Crystal; Case; Method; Remark; Result
gaseous CoBr(CO); name: bromo(carbonyl)cobalt; ωB97M-V//ωB97X-D3(BJ); -; lowest-energy spin multiplicity 3
aqueous-phase reaction between Si(NH2)3(NHSiF3) and H2O forming SiF3(NH2) and Si(OH)(NH2)3; undissociated species, c = 1 mol/L, pure H2O as implicit solvent only; ωB97M-V/C-PCM//B3LYP-D4; checked against only a few measurements; Gibbs free energy of reaction at 25 °C -42.6 kJ/mol
O(2×2)/Ru(0001) surface with hcp-site O at 1/4 ML coverage; "surface Ru atom (bonded to H and 9 Ru; 1.2 Å below the adsorbate-free surface's top heavy atom) beside the adsorbed product of the step Hf(NMe2)4 → Hf(NMe2)3* + NMe2*, surface coverage 0.99 nm⁻²"; r2SCAN on r2SCAN+rVV10 geometries; the product may have lower forms; "Bader effective charge of ruthenium in the ground state 0.00 e; Q_Bader of Ru (final state, incl. core-hole charge) -0.28 e"
gas-phase dissociative ionization e⁻ + HfCpMe → HfCp⁺ + CH3 + 2 e⁻; -; PBE0-D3(BJ)//ωB97X-D3(BJ); "not checked against measurements; a ground state's spin is unsure"; thermodynamic threshold energy at 0 K 8.97 eV
Mo(CH3C(O)CHC(CH2)O)/Mo(111); -; rev-vdW-DF2; -; "d_max(C-O) within the adsorbate 1.40 angstrom; length of the C–H bond in the adsorbed state 1.15 angstrom"
freestanding ZrO2 membrane with (100) faces and 4 cation layers, derived from the centrosymmetric Pbcn polymorph; indexing cell: 5.0 × 5.6 × 5.2 Å, adsorbates: none; r2SCAN on r2SCAN+rVV10 geometries; not checked against measurements; ΔE_bulk of the parent phase relative to the m-phase (P21/c) 125.9 meV per cation
cubic GaP; silicon in an interstitial position (Si_i), in the most stable geometry along its diffusion pathway; hybrid DFT (HSE06); "a rival form or path lies close; not checked against measurements"; "charge-state +2 relaxation volume, Fermi level pinned to the valence band edge 21.8 Å3; relaxation volume ΔV_rel of the +2 charge state, Fermi energy at the conduction band edge 15.3 Å3"
gas-phase reaction ZrCl4(AsH3) → ZrCl4 + AsH3; -; CCSD(T)//PBE0-D3(BJ); not checked against measurements; bond dissociation enthalpy (BDE) at 298 K 28.8 kJ/mol
cyclo[CCH(O)CH2CH2CCHCH2CH2]_ads → cyclo[CCH(O)CH2CH2CCHCH2CH]_ads + H_ads at the rhodium (211) surface; -; optB88-vdW//rev-vdW-DF2; not checked against measurements; ΔE_rxn (species adsorbed separately) -0.49 eV
amorphous Ga-Zn oxide (Ga:Zn = 5:1); "Ga atom (neighbours O at 1.90, 1.95, 1.96, 2.00, 2.02 and 2.05 Å; nearest metal Ga at 2.78 Å; 4.7 Å from the defect) at an O vacancy holding one H (charge 0; as H on metal; the missing O was bonded to 3 Ga; nearest metals Ga at 1.6 Å, Ga at 1.8 Å, Ga at 2.3 Å, Ga at 3.4 Å and Ga at 3.5 Å)"; HSE06 on r2SCAN geometries; "a learned potential made the glass; this form is never the stable one in HSE06"; "s-orbital spin population in the atom's PAW sphere 0.003 electrons; spin-up minus spin-down p occupancy of the atom's PAW sphere 0.003 electrons; nd↑ − nd↓ in the atom's PAW sphere 0.001 electrons"
otherwise clean Si(001)-2×1, strained by +3.0% in its plane; "reaction SiH2Cl* → SiH2* + Cl* (decomposition of an adsorbed fragment; the group's Cl moves to a surface Si atom that is three or more bonds from its site, and its Si atom bonds to a surface Si atom that is two bonds from its site) at the two atoms of one dimer (Si-SiH2Cl and Si-Cl), 2.51 nm² cell"; HSE06-D3(BJ)//r2SCAN+rVV10; "r2SCAN+rVV10 missed its lab check on barriers; a bare dimer is flat rather than buckled in some state; on this stretched face a flat dimer may be lower; the path was followed in a higher electronic state"; "activation energy from an intermediate 0.87 eV; activation energy of the reverse reaction 1.37 eV; Ea,overall (largest energy increase from any state to a later one) 0.87 eV"
fluorosilicate glass (SiOF) with 7% F (modelled as Si36F8O68); one HF molecule, at one cell's lowest site, centred 2.76 Å from the nearest atom of the undisturbed glass, closest contact H to O 1.72 Å; rev-vdW-DF2 on r2SCAN+rVV10 geometries; "not checked against measurements; the glass is a bond-switching model"; dissolution energy (referenced to the free gas, negative if favorable) -0.44 eV